First-principles data

Within rev-vdW-DF2, NbFeSn₂O₆ [Pmm2, #25] (ε_[010] = +1.6%, uniaxial) is found to have a net magnetic moment of 0.5 μB per atom.
Within CHGNet 0.3.0 (machine-learned potential), Al₃GaN₄ [P-4m2, #115] (ε_biax = -2.4% in the (110) plane) is found to have an energy relative to the unstrained cell of 6.752 meV/atom and a mean in-plane stress, positive in tension of -4.143 GPa.
Within DFT (LDA), Ir₅La [P6/mmm, #191] is found to have a computed band gap of 0.0 eV. In the lab, it shows a band gap of 0 eV (D2d, a metal, no gap).
Within DFT (LDA), B₂AlP₃ [P3m1, #156] is found to have a volume of 14 Å³ per atom.